Calculated properties

Task: estimate the DFT-r2SCAN result for the zirconium indium sulfide Zr3InS (space group C2/m).
Answer: unscreened Drude plasma energy 3.11 eV, lowest of the three principal unscreened plasma energies 1.76 eV, lowest-energy plasmon 16.70 eV, solar absorptance at zero transmittance 47 %, visible light transmittance of a 10 nm film 26 % and hyperbolic window width 0.00 eV

Q: What does DFT-r2SCAN give for MgCrNi6 intermetallic (space group P4/mmm)?
A: The unscreened Drude plasma energy is 3.26 eV, the lowest of the three principal unscreened plasma energies is 2.29 eV, the lowest-energy plasmon is 10.83 eV, the quasi-static Q_LSPR (−ε1/ε2) at 633 nm is 0.55, the solar absorptance at zero transmittance is 32 % and the visible light transmittance of a 10 nm film is 15 %.

Task: estimate the DFT-r2SCAN result for Y2RhSnSi (space group C2/m).
Answer: unscreened Drude plasma energy 2.37 eV, lowest of the three principal unscreened plasma energies 1.79 eV, lowest-energy plasmon 15.37 eV, solar absorptance at zero transmittance 52 %, visible light transmittance of a 10 nm film 29 % and hyperbolic window width 0.00 eV

Q: What does DFT-r2SCAN give for the yttrium indium nitride Y7In3N2 (space group Cmmm)?
A: The unscreened Drude plasma energy is 2.12 eV, the lowest of the three principal unscreened plasma energies is 1.94 eV, the lowest-energy plasmon is 8.41 eV, the solar absorptance at zero transmittance is 51 %, the visible light transmittance of a 10 nm film is 25 % and the hyperbolic window width is 0.00 eV.